Simulation summary

Calculations on ZnCd3Hg2O6 (Cm) with DFT-HSE06 (remark: doubtful) yield a harmonic average of the effective mass of holes over crystal directions of 1.046 m₀. Calculations on Ga4Ge4Te3S (Pm) with rev-vdW-DF2 (remark: doubtful: the gap is so narrow that the bands may be inverted) yield a harmonic average of the effective mass of holes over crystal directions of 0.243 m₀. With r2SCAN+D3(BJ)-ATM, we obtain for Sr2ZnNBi (P21/m) a harmonic average of the effective mass of holes over crystal directions of 0.122 m₀. With DFT (LDA), we obtain for Mg3S2Se (Cm) a harmonic average of the effective mass of holes over crystal directions of 0.624 m₀.